Q: What does r2SCAN+D4 give for Ga_{P}^{0} (site 4 of 7) in Ga5Al2P7 in #8 (vs. pure elements, 42 atoms/cell)?
A: The ΔEf is 3.29 eV.

Task: estimate the r2SCAN+rVV10 result for a neutral Ga vacancy (site 5 of 6) in Ga6P5Sb in P3m1 (48-atom cell, from the pure elements) (remark: doubtful).
Answer: ΔEf 3.55 eV

Q: What does PBEsol give for V_{Al}^{0} in ScGa3Al2N6 in #115 (vs. pure elements, 48 atoms/cell)?
A: The ΔEf is 8.56 eV.

Task: estimate the r2SCAN result for H_{i}^{0} in CsRbIn2O2 in #8 (vs. pure elements, 36 atoms/cell).
Answer: ΔEf 0.67 eV

Q: What does rev-vdW-DF2 give for V_{S}^{0} (site 2 of 4) in a sheet of Hf3Ti2S4Se6 (vs. pure elements, 30 atoms/cell) (remark: doubtful: it includes the strain energy of another functional's geometry)?
A: The ΔEf is 3.07 eV.

Task: estimate the HSE06 result for a neutral Si vacancy in Zr2ZnSi in Amm2 (28-atom cell, from the pure elements) (remark: doubtful: it includes the strain energy of another functional's geometry).
Answer: ΔEf 3.84 eV

Q: What does r2SCAN give for Gd_{Sr}^{0} in SrGd2Al2O7 in #139 (vs. pure elements, 48 atoms/cell)?
A: The ΔEf is 0.95 eV.

Task: estimate the r2SCAN-L result for V_{S}^{0} in chalcopyrite-type AgFeS2 (vs. pure elements, 40 atoms/cell) (remark: doubtful: it includes the strain energy of another functional's geometry).
Answer: ΔEf 2.58 eV

Q: What does PBEsol give for V_{La}^{0} (site 2 of 3) in La3LuO6 in #6 (vs. pure elements, 30 atoms/cell)?
A: The ΔEf is 11.99 eV.

Task: estimate the r2SCAN result for B_{i}^{0} in Ba7Bi3O2 in #139 (vs. pure elements, 24 atoms/cell).
Answer: ΔEf 1.90 eV

Task: estimate the HSE06 result for v_{N}^{0} (next to 3 Ti and 3 V) in VTiCN in #160 (vs. pure elements, 32 atoms/cell) (remark: doubtful: it includes the strain energy of another functional's geometry).
Answer: ΔEf 1.14 eV

Task: estimate the PET-OMat-S+D3(BJ) (machine-learned potential) result for V_{P}^{0} (site 2 of 2) in Al3PAsSb in #156 (vs. pure elements, 48 atoms/cell).
Answer: ΔEf 3.88 eV

Q: What does PBEsol give for V_{Se}^{0} in Bi3Se3O in #176 (vs. pure elements, 28 atoms/cell) (remark: doubtful)?
A: The ΔEf is 1.49 eV.

Q: What does PBEsol give for Nb_{Ti}^{0} in TiTa2Nb5 in #139 (vs. pure elements, 32 atoms/cell)?
A: The ΔEf is -0.18 eV.

Task: estimate the r2SCAN result for Ga_{Mg}^{0} (next to 8 Mg and 4 Sn) in Mg6GaSn in #123 (vs. pure elements, 32 atoms/cell).
Answer: ΔEf 0.26 eV

Task: estimate the r2SCAN+rVV10 result for a neutral Mg vacancy (next to 4 Ca and 8 Mg) in CaMg5La2 in C2/m (32-atom cell, from the pure elements) (remark: doubtful: it includes the strain energy of another functional's geometry).
Answer: ΔEf 1.67 eV